Calculated properties

crystal	symmetry	system	theory	remark	result
Al5N6Sc	P31m	neutral Al vacancy defect (site 1 of 2), 36-atom cell, chemical potentials of the pure elements	hybrid DFT (HSE06)	-	formation energy 9.52 eV
In2Se	P-3m1	Cd substituting for In, 1 in 18	hybrid DFT (HSE06)	doubtful: it includes the strain energy of another functional's geometry	ΔE_sub -0.06 eV
BaCaLaSrTe4	P2/m	-	PBEsol+D3(BJ)	-	density of states within about 0.4 eV of the Fermi energy 0.395 states/eV per atom
Mo3N7TaW3	Cm	Nb at the Mo position (site 1 of 3), site fraction 1/9	DFT (r2SCAN)	-	a-axis length 7.573 Å; unit-cell edge length b 2.878 Å; c 13.19 Å; ⟨d⟩ from the doped site to its 6 NNs 2.195 Å; atomic volume change ΔΩ/Ω0 0.313 %
Heusler TiCo2Al	Fm-3m	Hf substituting for Co, 1 in 16	DFT (r2SCAN)	doubtful	density of states within about 0.4 eV of the Fermi energy 0.367 states/eV per atom; spin polarization near EF 63.85 %; total spin magnetic moment of the cell 9 μB; largest local magnetic moment (spin contribution) 1.158 μB
As2Ga3In3N3P	P1	-	MS-B86bl	-	calculated energy gap 0.00 eV
GeN2Sr6(110) surface	C2/m	9.5-Å-thick slab	r2SCAN+SOC	-	density of states within about 0.2 eV of the Fermi energy 0.591 states/eV per atom
ordered SrPbSi0.5Ge0.5	Pmn2_1	-	hybrid DFT (HSE06)	-	calculated energy gap 0.00 eV
Al2CoSi2(010) surface	C2/m	3.7-Å-thick slab	HISS	-	calculated energy gap 0.00 eV
Fe5Hf6Ni(001) surface	Immm	13.2-Å-thick slab	DFT (PBEsol)	-	density of states within about 0.2 eV of the Fermi energy 0.807 states/eV per atom
H6KLiNaRh	F-43m	-	hybrid DFT (HSE06)	-	polycrystalline shear wave velocity 2.853 km/s; θD^el 427.2 K
AlCu5(10-10) surface	P-62m	15.3-Å-thick slab	DFT (PBEsol)	-	work function Φ 4.49 eV
H6K2LiRh	Fm-3m	-	DFT (PBEsol)	-	Poisson's ratio (Voigt–Reuss–Hill average) 0.257; polycrystalline longitudinal sound velocity 4.660 km/s; polycrystalline shear wave velocity 2.666 km/s; θD^el 389.4 K
Hg2S3Zn(010) surface	Cmc2_1	3.5-Å-thick slab	r2SCAN+D3(BJ)+SOC	doubtful: it includes the strain energy of another functional's geometry	E_surf 0.34 J/m²
AlIr3V2(110) surface	P4/mmm	3.9-Å-thick slab	hybrid DFT (HSE06)	-	density of states within about 0.2 eV of the Fermi energy 0.633 states/eV per atom
NNp2Sb(11-20) surface	R-3m	10.0-Å-thick slab	DFT (PBEsol)	-	E_surf 1.27 J/m²